Computed values

| compound | space group | system | method | result |
|---|---|---|---|---|
| cubic Au1 F6 K2 Mn1 | #225 | - | GGA-PBEsol | crystal density 4.680 g/cm3; ⟨dNN⟩ 2.195 angstrom; length of lattice vector a 8.574 angstrom; Au-site bond length averaged over the 6 nearest neighbours 2.357 angstrom |
| monoclinic bismuth(I) bromide | #12 | - | r²SCAN+D3(BJ) | crystal density 6.852 g/cm3; ⟨dNN⟩ 2.940 angstrom; length of lattice vector a 13.70 angstrom; unit-cell parameter b 4.239 angstrom; cell parameter along the c axis 10.21 angstrom; cell angle beta (conventional cell) 109.2 ° |
| moly disulfide | - | atomically thin sheet | BLYP | electron affinity χ 4.34 eV |
| TiTa5Ru6 | P2/m | at 12 GPa | RPBE | density of states within about 0.4 eV of the Fermi energy 0.589 states/eV per atom |